First-principles data

MgCl2 (P-31m) by r²SCANh => magnetic moment per atom 0.00 μB per atom
K2CuFeO4 (R-3m) by r²SCAN+U => formation enthalpy -1.36 eV per atom
CsCo2In9 (P6/mmm) by DFT (r2SCAN) => magnetic moment per atom 0.00 μB per atom
HfTa2Ge (I41/amd) by DFT-PBE => magnetic moment per atom 0.00 μB per atom
Na2LiPt3 (P63/mmc) by DFT-PBE => magnetic moment per atom 0.00 μB per atom
LiNiF4 (P2) by r²SCAN+U (remark: the magnetic order is undecided) => largest atomic magnetic moment 1.71 Bohr magnetons, saturation magnetic polarisation Js 0.00 T, energy change from FM to the most stable non-FM ordering 0.0 meV per magnetic atom
Li2Ba2BeSi5O14 (Cc) by DFT (r2SCAN) => calculated electronic band gap 5.72 eV
MnCo2B (I-4) by DFT (r2SCAN) => volume 9.8 Å3/atom
CrSiO3(OH) (Pm) by DFT (r2SCAN) => magnetic moment per atom 0.00 μB per atom
CsFeZrTe3 (Cmcm) by r²SCAN+rVV10 => crystallographic density Dx 5.74 g/cc, atomisation energy per atom 4.08 eV per atom, density of states at the Fermi level 0.379 per eV per atom
EuCuBi (P63/mmc) by DFT (r2SCAN) => volume 26.2 Å3/atom
NaCdP (Pnma) by hybrid DFT (HSE06) => calculated direct band gap 0.87 eV
LiCd2InS4 (Cm) by hybrid DFT (HSE06) => volume 24.3 Å3/atom
NbNi2 (I4/mmm) by DFT (r2SCAN) => volume 13.0 Å3/atom
BaMn2N2 (I4/mmm) by DFT (r2SCAN) => magnetic moment per atom 0.00 μB per atom
SrHSeBr (C2/m) by optB86b-vdW => magnetic moment per atom 0.00 μB per atom